Computed values

At the a constant relaxation time in r²SCAN with spin-orbit coupling level, alpha-palladium dichloride (temperature: 600, doping: 21) shows an n-type Seebeck coefficient S (CRTA, n = 10²¹ cm⁻³, T = 600 K) of -145 μV/K and a Seebeck coefficient at 600 K and a hole concentration of 10²¹ cm⁻³ in the constant relaxation time approximation of 225 μV/K.